Simulation summary

TaMoO4 in Cmmm, orthorhombic by r2SCAN -> site-averaged Mo spin moment (incl. induced contributions) 2.79 Bohr magnetons
Sr3Rh7Ga2 in R-3m, rhombohedral by r2SCAN -> E_form -0.50 eV/atom